Calculated properties

ordered Ga₀.₂₅Al₀.₇₅N [R3m, #160], under biaxial strain of +1% in the (0001) plane by r2SCAN meta-GGA → ε_⊥ (normal to the (0001) plane) -0.363 %
Ba₃SrTa₂O₉ [P3̄m1, #164], under biaxial strain of -1% in the (0001) plane by r2SCAN meta-GGA → ε_⊥ (normal to the (0001) plane) 1.281 %
Ga₂AlBSb₄ [P3m1, #156], under biaxial strain of -1% in the (0001) plane by r2SCAN meta-GGA → ε_⊥ (normal to the (0001) plane) 0.358 %
Ta₂CN [P3m1, #156], under biaxial strain of -2% in the (0001) plane by r2SCAN meta-GGA → ε_⊥ (normal to the (0001) plane) 1.786 %
Pb₂SnSTe₂ [P3m1, #156], under biaxial strain of -0.8% in the (0001) plane by r2SCAN meta-GGA → ε_⊥ (normal to the (0001) plane) 0.960 %
MgRh₅ [R32, #155], under biaxial strain of -1.2% in the (0001) plane by r2SCAN meta-GGA → ε_⊥ (normal to the (0001) plane) 0.943 %
Ca2LaNbO6 [R3], +1% biaxial strain in the (0001) plane by r2SCAN meta-GGA → ε_⊥ (normal to the (0001) plane) -1.021 %
K₃Ta₂BiO₉ [P3̄m1, #164], under biaxial strain of +1.5% in the (0001) plane by HSE06 hybrid DFT → ε_⊥ (normal to the (0001) plane) -1.097 %
ZnS [R3m], +4.5% biaxial strain in the (0001) plane by HSE06 hybrid DFT → ε_⊥ (normal to the (0001) plane) -2.571 %
Pb₂CdSn₂S₅ [R3̄m, #166], under biaxial strain of -0.75% in the (0001) plane by r2SCAN meta-GGA → ε_⊥ (normal to the (0001) plane) 0.776 %
NaGaO₂ (sodium gallate) [R3̄m, #166], under biaxial strain of +2% in the (0001) plane by r2SCAN meta-GGA → ε_⊥ (normal to the (0001) plane) -0.923 %
D019 Fe₃Sn, under biaxial strain of +2.4% in the (0001) plane by r2SCAN meta-GGA → ε_⊥ (normal to the (0001) plane) -1.491 %
VTe₂ (vanadium ditelluride) [P6̄m2, #187], under biaxial strain of -1% in the (0001) plane by r2SCAN+rVV10 → ε_⊥ (normal to the (0001) plane) 0.428 %
ordered Fr₃SeI₀.₅Br₀.₅ [P6̄m2, #187], under biaxial strain of -1% in the (0001) plane by r2SCAN meta-GGA → ε_⊥ (normal to the (0001) plane) 0.742 %
ordered Si₀.₅Ge₀.₅ [P3̄m1, #164], under biaxial strain of +1.5% in the (0001) plane by HSE06 hybrid DFT → ε_⊥ (normal to the (0001) plane) -0.393 %
Ag₃AuTeSe [R3, #146], under biaxial strain of +0.8% in the (0001) plane by HSE06 hybrid DFT → ε_⊥ (normal to the (0001) plane) -0.297 %
1T-tantalum disulfide, under biaxial strain of +2.4% in the (0001) plane by r2SCAN+D3(BJ) → ε_⊥ (normal to the (0001) plane) -1.089 %
CaMgVI₆ [P312, #149], under biaxial strain of +2% in the (0001) plane by HSE06+D3 → ε_⊥ (normal to the (0001) plane) -1.269 %
Ag₅Sn [P6̄2m, #189], under biaxial strain of +2% in the (0001) plane by r2SCAN meta-GGA → ε_⊥ (normal to the (0001) plane) -1.646 %
γ′-gallium selenide [R3̄m, #166], under biaxial strain of -4.5% in the (0001) plane by HSE06+D3 → ε_⊥ (normal to the (0001) plane) 2.366 %
CdGaAsS [R3m, #160], under biaxial strain of +2% in the (0001) plane by r2SCAN meta-GGA → ε_⊥ (normal to the (0001) plane) -1.155 %
PtIr2Cu3 [P-6m2], +0.75% biaxial strain in the (0001) plane by r2SCAN meta-GGA → ε_⊥ (normal to the (0001) plane) -0.622 %
CsTiO₆I [P312, #149], under biaxial strain of -1% in the (0001) plane by r2SCAN meta-GGA → ε_⊥ (normal to the (0001) plane) 0.657 %
InGaBP3 [P63mc], -3% biaxial strain in the (0001) plane by r2SCAN meta-GGA → ε_⊥ (normal to the (0001) plane) 1.030 %